Calculated properties

Compound, Case, Method, "lg(k_rev/s⁻¹) at 300 °C, site-normalised, unit coverages", "Common logarithm of the reaction probability per surface collision from the gas phase at 300 °C, layer blocking not included"
Si₃H₈* → SiH₃SiH₂SiH₂* + H* step on Ni/Si-terminated NiSi(111) carrying 1.9 preadsorbed acetylacetonate (acac) ligands per nm², "1.54 nm² cell, acac: acetylacetonate", harmonic transition-state theory on RPBE//rev-vdW-DF2, 2.4, -11.6